Simulation summary

crystal	symmetry	case	functional	remark	result
CaYCuS<sub>3</sub>	C2/m	-	HSE06	-	minimum optical phonon frequency ω<sub>min</sub> at the Γ point (imaginary modes negative) 34.00 cm^-1
CsNaHgF<sub>6</sub>	P3m1	-	PET-MAD-S 1.6 (machine-learned potential)	-	minimum optical phonon frequency ω<sub>min</sub> at the Γ point (imaginary modes negative) -81.63 cm^-1
Nb<sub>2</sub>IrCo<sub>3</sub>	R-3m	-	r²SCAN	-	minimum optical phonon frequency ω<sub>min</sub> at the Γ point (imaginary modes negative) -94.36 cm^-1
ordered Cd<sub>0.4</sub>Hg<sub>0.2</sub>Zn<sub>0.4</sub>Se	R3m	-	PET-OMAD-S+D3(BJ) (machine-learned potential)	-	minimum optical phonon frequency ω<sub>min</sub> at the Γ point (imaginary modes negative) 20.18 cm^-1
Zr<sub>2</sub>TiAu	P4/mmm	(100) plane strained biaxially by -0.8%	PET-OMat-S (machine-learned potential)	-	minimum optical phonon frequency ω<sub>min</sub> at the Γ point (imaginary modes negative) 87.49 cm^-1
MgLaAg<sub>2</sub>	R-3m	-	PET-OMAD-S (machine-learned potential)	-	minimum optical phonon frequency ω<sub>min</sub> at the Γ point (imaginary modes negative) 83.58 cm^-1
CaCu<sub>2</sub>GaSi	I4mm	-	PET-OMat-S (machine-learned potential)	-	minimum optical phonon frequency ω<sub>min</sub> at the Γ point (imaginary modes negative) 76.88 cm^-1
Ba<sub>2</sub>CdB<sub>2</sub>O<sub>6</sub>	C2/m	+3% uniaxial deformation along [010]	r²SCAN	-	minimum optical phonon frequency ω<sub>min</sub> at the Γ point (imaginary modes negative) 78.88 cm^-1; average high-frequency dielectric constant 3.374; directionally averaged long-wavelength refractive index 1.837
Ag<sub>2</sub>Co<sub>5</sub>	I4/mmm	-	r²SCAN	doubtful: it relaxed to a cell whose proportions differ from the given one's by over 8%	minimum optical phonon frequency ω<sub>min</sub> at the Γ point (imaginary modes negative) 79.23 cm^-1
LaAuS<sub>2</sub>	P2<sub>1</sub>/m	-	PET-OMat-S (machine-learned potential)	-	minimum optical phonon frequency ω<sub>min</sub> at the Γ point (imaginary modes negative) 20.88 cm^-1
Mn<sub>2</sub>Nb<sub>5</sub>	R-3m	-	SevenNet-l3i5 (machine-learned potential)	-	minimum optical phonon frequency ω<sub>min</sub> at the Γ point (imaginary modes negative) 88.78 cm^-1
HfNi<sub>6</sub>Sb	P4/mmm	-	GGA-PBEsol	-	minimum optical phonon frequency ω<sub>min</sub> at the Γ point (imaginary modes negative) 114.3 cm^-1; e-ph resistivity at 300 K (I ∥ ab) 24.49 micro-ohm cm; phonon-limited resistivity along the c axis at 300 K 48.50 micro-ohm cm; dimensionless electron–phonon coupling λ<sub>el</sub>-ph 0.170; electron mean free path λ (300 K) 8.944 nm
WPtCu	P-6m2	-	GGA-PBEsol	-	minimum optical phonon frequency ω<sub>min</sub> at the Γ point (imaginary modes negative) 81.54 cm^-1
LaAgNiZn	R3m	-	PET-OMat-S (machine-learned potential)	-	minimum optical phonon frequency ω<sub>min</sub> at the Γ point (imaginary modes negative) 90.90 cm^-1
MgSnAsSb	R3m	-	r²SCAN	-	minimum optical phonon frequency ω<sub>min</sub> at the Γ point (imaginary modes negative) 48.05 cm^-1; κ<sub>l</sub>,avg (300 K) 13.00 W/m·K; in-plane (⊥ c) lattice thermal conductivity at 300 K 15.77 W/m·K; lattice contribution to the c-axis thermal conductivity at 300 K 7.472 W/m·K; average κ<sub>L</sub> at 300 K (isotopically pure) 13.48 W/m·K
Na<sub>2</sub>CdCl<sub>4</sub>	Cmmm	-	GGA-PBEsol	-	minimum optical phonon frequency ω<sub>min</sub> at the Γ point (imaginary modes negative) 61.51 cm^-1; average high-frequency dielectric constant 2.776; directionally averaged long-wavelength refractive index 1.666